Computed values

O vacancy near the monoclinic-HfO<sub>2</sub>(001)/amorphous-SiO<sub>2</sub> interface, 1.5 Å from interface 1 in m-HfO<sub>2</sub> by HISS (remark: one site in one model; the same calculation in HSE06 missed its lab check) -> defect level (+2/+1) measured from the valence band edge of monoclinic HfO<sub>2</sub> 3.93 eV, defect level (+1/0) measured from the valence band edge of monoclinic HfO<sub>2</sub> 4.61 eV, defect level (0/-1) measured from the valence band edge of monoclinic HfO<sub>2</sub> 6.09 eV